a C vacancy near the interface of nitrided SiO2 on the polar faces of 4H-SiC, 3.2 Å into the 4H-SiC from interface 2, the C face, (000-1), of 4H-SiC against nitrided SiO2, at a site bonded to 4 Si by HSE06 (remark: one site in one model; includes a wider rearrangement of the stack; involves a charge that breaks a bond of the interface's own; this method missed its lab check) -> vertical transition level for charge -1 to -2 above the VBM of 4H-SiC 3.55 eV, E_relax after vertical transition (-1 → -2) 0.44 eV, vertical transition level for charge -2 to -1 above the VBM of 4H-SiC 2.56 eV, E_relax after vertical transition (-2 → -1) 0.55 eV, configuration coordinate displacement ΔQ for the -1/-2 transition 1.9 amu^½ Å